formula; space group; case; method; maximum theoretical photovoltaic efficiency of a 500 nm thick absorber layer including spin-orbit coupling [%]; independent-particle electronic dielectric constant ε∞ with SOC
InGa2Se3; Cm; gap: HSE06, wavelength: 589, thickness: 500; r²SCAN with spin-orbit coupling, by independent particles and with the shift to HSE06's gap; 15.7; 7.34